Formula & Symmetry & Case & Theory & Remark & Result \\
\hline
nickel monoaluminide (NiAl) & Pm-3m, no. 221 & Ge randomly substituted for Al, 25.0 defects per 100 lattice sites, i.e. 50% of the Al sublattice & r2SCAN on PBEsol geometries & - & estimated relative weight of Ni states in the Fermi-level PDOS 80 %; estimated relative weight of Al states in the Fermi-level PDOS 5 %; estimated relative weight of Ge states in the Fermi-level PDOS 16 % \\
fluorinated wurtzite-phase ZnO(10-10) carrying 11.9 F/nm² & - & O atom (bonded to C, and to 2 Zn of the surface) of intact adsorbed acetic acid, at a coverage of 0.75/nm² & r2SCAN ΔSCF on r2SCAN+rVV10 geometries & not checked against measurements; the surface is metastable, as it has a lower form & O 1s core-level shift (CLS) from the line of O bound to C in gas-phase AcOH 0.59 eV; initial-state contribution to the oxygen 1s chemical shift from oxygen bonded to carbon in AcOH vapour 2.43 eV; electronic relaxation part of the oxygen 1s XPS shift, referenced to O attached to C in AcOH vapour -1.84 eV \\
4H-carborundum & - & Mg_Si-Ti_Si associate, ground-state configuration in each charge state & DD-r2SCAN & the spin is unsure; not checked against measurements & (0/-) charge transition level above the VBM 0.80 eV; rate of change with pressure of ET − EV for the (0/-1) level 1 meV/GPa; pressure dependence of the (0/-1) level depth below EC, d(EC − ET)/dP 2 meV/GPa \\
short-circuited W(110)/Pca2_1-Hf0.5Zr0.5O2(001)/W(110) heterostructure & - & 8 cation planes thick, ordered alloy, bcc W strained to fit the film, abrupt single-domain model, polarization counted from cubic fluorite, with Mg in place of all the outermost cations and 1 O removed for each outermost cation at its top interface, polarized away from the top interface, planes counted from the interface that the polarization points away from & r2SCAN+rVV10 & not checked against measurements; the film became distorted at an interface & out-of-plane polar displacement of cations relative to anions in cation layer 2 0.49 Å; out-of-plane polar displacement of cations relative to anions in cation layer 3 0.26 Å; out-of-plane polar displacement of cations relative to anions in cation layer 4 0.27 Å; out-of-plane polar displacement of cations relative to anions in cation layer 5 0.27 Å; out-of-plane polar displacement of cations relative to anions in cation layer 6 0.28 Å; out-of-plane polar displacement of cations relative to anions in cation layer 7 0.28 Å \\
CH3C overlayer on the Al/Cu-terminated θ-CuAl2(101) surface & - & lateral cell area: 1.41 nm² & optB88-vdW//rev-vdW-DF2 & not checked against measurements; the surface itself rearranges & average formation energy per adsorbate at a coverage of 2.8 nm⁻², relative to gas-phase CH4 and H2 2.27 eV; average formation energy per adsorbate at a coverage of 4.3 nm⁻², relative to gas-phase CH4 and H2 2.27 eV; average formation energy per adsorbate at a coverage of 5.7 nm⁻², relative to gas-phase CH4 and H2 2.26 eV; average formation energy per adsorbate at a coverage of 8.5 nm⁻², relative to gas-phase CH4 and H2 2.38 eV; average formation energy per adsorbate at a coverage of 9.9 nm⁻², relative to gas-phase CH4 and H2 2.49 eV \\
reaction Pt(CH3)2(cod)* → Pt(CH3)2* + cod* on Pt(111) & - & cod: 1,5-cyclooctadiene & rev-vdW-DF2 & this method puts whole depositions too far uphill & reaction energy at infinite separation of the adsorbed species -0.49 eV \\
amorphous In-Ga oxide (In:Ga = 1:5) & - & O atom (bonded to 3 Ga; 2.88 Å from the defect) at interstitial H (charge +1; as a hydroxyl; nearest metals Ga at 2.3 Å, Ga at 2.5 Å, In at 2.5 Å, Ga at 2.6 Å and Ga at 3.0 Å) & r²SCAN & not checked against measurements; a learned potential made the glass; without the cell's charged background, about 0.2 eV higher per unit of positive charge; with the core hole its sign may differ & ΔEB(O 1s, initial state) with respect to the pristine-film O average 0.30 eV; O 1s binding energy shift in the initial-state approximation, relative to the same atom without the defect 0.03 eV \\
CH3CH2NH2/CoSi2(110) with mixed Co/Si termination & - & - & r2SCAN+rVV10//rev-vdW-DF2 & the same calculation in rev-vdW-DF2 missed its lab check & adsorption energy (negative values indicate binding) -1.39 eV; reaction energy to form it from the gases CH4, NH3 and H2 0.38 eV \\
AlH3(N(CH3)3) adsorbed on Ru(0001) precovered with 3.1 Me-amd per nm² & - & 1.59 nm² cell, Me-amd: N,N'-dimethylacetamidinate & rev-vdW-DF2 & - & minimum bond length from adsorbed-species aluminum to surface ruthenium 2.44 Å; minimum bond length from adsorbed-species hydrogen to surface ruthenium 1.71 Å; d_Al–N of the adsorbed species 2.10 Å; longest intra-adsorbate C-N bond length 1.49 Å; longest intra-adsorbate Al-H bond length 1.84 Å \\
aqueous cleavage of the Si-O bond of SiF3-OSO2OH (a cluster model of SiO2 in sulfuric acid) by F⁻ & - & 1 M etchant plus 3 more explicit water molecules, associative channel, second alternative to the lowest channel identified & ωB97M-V/C-PCM//B3LYP-D4 & this method missed its lab check & Gibbs free energy barrier at 25 °C (largest rise from the reactants or any preceding minimum) 26.3 kJ mol⁻¹ \\
titanium disilicide (TiSi2) & Cmcm, no. 63 & C bound to the Ti vacancy, C adjacent to 3 Si and 2 Ti, E_f(vacancy) included, reference states: C(diamond) for the solute, pure Ti for the removed atom & PBEsol on rescaled r2SCAN geometries & not checked against measurements & dissolution energy neglecting zero-point vibrations 4.80 eV \\
monoclinic zirconium(IV) oxide & P2_1/c, no. 14 & Y_Zr, charge +1, spin 1, about C1 symmetry, nucleus: O with 2 Zr at 2.01 to 2.14 Å and 1 Y at 2.17 Å, 2.83 Å from the atom with the most spin & PBEsol on HSE06 geometries & a lower, rearranged state exists & isotropic part of the ¹⁷O hyperfine tensor -2.94 MHz; ¹⁷O dipolar hyperfine coupling T (A∥ = a_iso + 2T) -4.78 MHz; ¹⁷O quadrupole coupling constant -1.01 MHz; net unpaired spin inside the atomic Voronoi polyhedron 0.071 electrons \\
dangling bond of C3≡Si• type near the SiO2/4H-SiC(11-20) interface & - & 0.8 Å into the 4H-SiC from interface 1, total charge 0, reaction: Si-H + H2O → Si-OH + H2 & r²SCAN & one path at one site in one model; the products have a lower arrangement; not checked against measurements & energy of the final configuration relative to an isolated uncharged passivated centre and one H2O molecule in vacuum 0.97 eV \\
wurtzite AlN & P63mc & O on N's site next to Zr on Al's site, charge +1, spin 1/2, about Cs symmetry, nucleus: Al with 4 N at 1.88 to 1.90 Å, 3.28 Å from the atom with the most spin, mean of 2 alike & HSE06 & - & ²⁷Al quadrupolar coupling constant -1.35 MHz; electric field gradient asymmetry parameter 0.88; net unpaired spin inside the atomic Voronoi polyhedron 0.007 electrons; atomic p spin population ρp (PAW sphere) 0.001 electrons; integrated d spin density inside the atomic PAW sphere 0.001 electrons \\
gas-phase dissociative electron attachment e⁻ + Te(NEtMe)2 → Te(NEtMe)⁻ + NEtMe & - & - & r2SCAN-D4//ωB97X-D3(BJ) & not checked against measurements & thermochemical threshold at 0 K -0.11 eV \\
amorphous In-Zn oxide (In:Zn = 2:1) & - & O atom (bonded to 3 In at 2.07 to 2.11 Å), defect-free, quenched sample 4 & r²SCAN & such values missed their lab check; a learned potential made the glass & oxygen-17 quadrupolar coupling C_Q 5.20 MHz; quadrupolar asymmetry parameter ηQ 0.31 \\
wurtzite gallium mononitride & - & Mg_Ga-Zn_Ga associate, charge 0, spin 1, about Cs symmetry, nucleus: Zn with 4 N at 1.97 to 2.08 Å, part of the defect, 2.08 Å from the atom with the most spin & DD-PBE0 on HSE06 geometries & probably depends on the cell's size; the isotropic part lacks core polarization & isotropic hyperfine coupling constant of ⁶⁷Zn -29.9 MHz; ⁶⁷Zn anisotropic hyperfine constant b (A∥ = a + 2b) 2.51 MHz \\
AlN (P63mc) with Sn on 6.25% of the Al sites (3.0×10²¹ cm⁻³) & - & periodic array of neutral dopants, at the undoped r2SCAN lattice, no spin-orbit coupling & TASK on r2SCAN geometries & not checked against measurements; its carriers are neither clearly free nor bound & theoretical mean energy of the minority-spin Sn s level in the gap (above the valence band edge) 5.26 eV; theoretical bottom of the minority-spin Sn s level in the gap (above the valence band edge) 5.06 eV; theoretical top of the minority-spin Sn s level in the gap (above the valence band edge) 5.49 eV; filling of the minority-spin Sn s level in the gap 0.0 %; share on Sn of the minority-spin Sn s level in the gap 31 % \\
amorphous In-Ga-Zn oxide (In:Ga:Zn = 10:1:1) & - & H atom (neighbours In at 1.84 Å (which has 4 O), In at 2.31 Å (5 O); nearest O at 2.52 and 2.80 Å) at an O vacancy holding two H (charge 0; as two H on metals; the missing O was bonded to 2 In and 1 Ga; nearest metals In at 1.8 Å, In at 2.1 Å, Ga at 2.9 Å, In at 3.2 Å and In at 3.5 Å) & r²SCAN & such values missed their lab check, which had only other elements; a learned potential made the glass & ²H quadrupole coupling constant C_Q 0.037 MHz; quadrupolar asymmetry parameter ηQ 0.42 \\
bixbyite diindium trioxide & Ia-3, no. 206 & Na_In, In site with C2 symmetry, charge state -2, free-carrier scattering neglected, defect concentration 1 × 10²⁰ cm⁻³ & r2SCAN + T-matrix and Boltzmann transport & this method missed its lab check on dopants that give free carriers; the change in the bonds probably reaches beyond the atoms calculated & average phonon-defect scattering rate at 0.5 THz due to the mass difference only 0.0098 ns⁻¹; average phonon-defect scattering rate at 1 THz due to the mass difference only 0.15 ns⁻¹; average phonon-defect scattering rate at 1.5 THz due to the mass difference only 0.69 ns⁻¹; average phonon-defect scattering rate at 2 THz due to the mass difference only 2.0 ns⁻¹; average phonon-defect scattering rate at 3 THz due to the mass difference only 9.5 ns⁻¹; average phonon-defect scattering rate at 4 THz due to the mass difference only 33 ns⁻¹ \\
amorphous In-Ga oxide (In:Ga = 1:2) & - & Ga atom (bonded to 6 O at 1.89 to 2.08 Å), defect-free, quenched sample 8 & r²SCAN & such values missed their lab check; a learned potential made the glass; the sign means little, as η is near 1 & ⁷¹Ga quadrupolar coupling constant C_Q 9.9 MHz; quadrupolar asymmetry parameter ηQ 0.97 \\
metallic silver (Ag) & Fm-3m, no. 225 & titanium diffusion via vacancies, Ag-site substitutional–vacancy pair, vacancy also on the Ag site & r²SCAN & this method missed its lab check on differences between solutes & Q with thermal equilibrium vacancies 1.55 eV; activation energy of diffusion at a fixed vacancy concentration 0.71 eV \\
amorphous InGaZnO4 (cooled at 3 K/ps) & - & Ga atom (bonded to 4 O; 2.98 Å from the defect) at an O vacancy with one H 2.1 Å away (charge -1; as H on metal; the missing O was bonded to 2 In, 1 Ga and 1 Zn; the metals nearest to the vacant site are In at 1.3 Å, In at 2.1 Å, Ga at 2.3 Å, Zn at 2.7 Å and Ga at 3.4 Å) & r²SCAN & such values missed their lab check; a learned potential made the glass; metals trap two of the electrons, and in HSE06 such forms are almost never as stable as charge +1 & ⁷¹Ga quadrupolar coupling constant C_Q -22.1 MHz; quadrupolar asymmetry parameter ηQ 0.59 \\
ordered Mg0.125Zn0.875Se & F-43m, no. 216 & Si_Se, ordered alloy, 16e site, 4 Zn neighbours at a mean 2.47 Å, pure elements as reservoirs & HSE06 & not checked against measurements & midgap formation energy 4.61 eV; ground-state defect charge for EF − EV = Eg/2 -1 e; charge-state +4 formation energy (EF at the VB maximum) 2.31 eV; charge-state +2 formation energy (EF at the VB maximum) 3.05 eV; charge-state 0 formation energy (EF at the VB maximum) 4.62 eV; charge-state -1 formation energy (EF at the VB maximum) 5.86 eV \\
pentatitanium trisilicide (Ti5Si3) & P6_3/mcm, no. 193 & zirconium diffusion via vacancies, Ti-site substitutional–vacancy pair, vacancy also on the Ti site & optB86b-vdW on r2SCAN geometries & the same calculation in r2SCAN missed its lab check; a structure wasn't relaxed in its final electronic state & activation energy of diffusion at a fixed vacancy concentration 2.78 eV \\
bare W(110) & - & O atom (bonded to N, and to W of the surface) of intact adsorbed N2O, coverage 0.88 per nm² & r2SCAN on r2SCAN+rVV10 geometries & at best metastable, as a reacted form is lower & Bader charge on O in the ground state -0.66 e; net Bader charge of the core-ionized oxygen atom, core-hole charge included -0.47 e; change in adsorbate Bader electron population from the ground state to the core-hole state (overestimates electron transfer) 0.78 \\
bare Mo(110) & - & band of the bend of CH bonded to two C and two Mo (the 3rd highest in wavenumber of 3 such; one mode per cell) at the reacting site after the step aniline → NHPh* + H* (aniline dissociates at a bond to H), 1.1 nm² cell & rev-vdW-DF2 & such values missed their lab check in r2SCAN+rVV10; the product may have lower forms & harmonic frequency 806 cm^-1 \\
gas-phase dissociative ionization e⁻ + PdCpH → PdH⁺ + Cp + 2 e⁻ & - & - & CCSD(T)//ωB97X-D3(BJ) & not checked against measurements & thermochemical threshold at 0 K 10.74 eV \\
Si(100)-(2×1), with one H on each dimer atom & - & reaction Si-H* + Cu(acac)2 → Si-Cu(acac)* + Hacac (ligand exchange on a hydrogen-ended surface), 1.18 nm² cell & r2SCAN+rVV10 & - & zero-point energy correction to the adsorption energy before reaction -0.01 eV; change in zero-point energy from the separated reactants to the separated products 0.08 eV \\
transition state of the gas-phase reaction Ru(C2H5)Cp(CO)2 + SiH(OSiH3)3 → RuH(C2H5)(CO)2 + Si(OSiH3)3(cyclo[CHCHCHCHCH]) & - & singlet path; second reactant: a molecular model of a hydride; surface modeled: silica & ωB97X-D3(BJ) & - & r_Ru–C (breaking bond) 2.37 Å; Mayer bond order for the Ru-C bond being cleaved 0.94; r_Si–H (breaking bond) 1.71 Å; Mayer bond order for the Si-H bond being cleaved 0.39; Ru-H distance (forming bond) 1.70 Å; BO_Mayer(Ru–H) of the forming bond 0.47 \\
SiH2I2(ads) → SiH2I(ads) + I(ads) on acac-precovered (1.9 nm⁻²) Ni/Si-terminated NiSi(111) & - & 1.54 nm² cell, acac: acetylacetonate & harmonic transition-state theory on rev-vdW-DF2 & this method missed its lab check on clean surfaces' barriers; any barrier to entering the layer is left out; no saddle was found on the path & log₁₀ of the reaction probability per gas-surface collision at 300 °C, without blocking by the layer -0.1 \\
amorphous As2Se3 network & - & reaction As-Se + HCl → As-Cl + H-Se of one molecule with one As-Se bond, single 2.42 Å bond picked for low TS energy, attacked As 3-fold coordinated by Se, leaving Se 2-fold coordinated by As, bond angle at that Se 105° & r2SCAN on r2SCAN+rVV10 geometries & not checked against measurements; a learned potential made the glass & initial-state energy (molecule next to the bond) referenced to the free gas and the bare glass -0.08 eV \\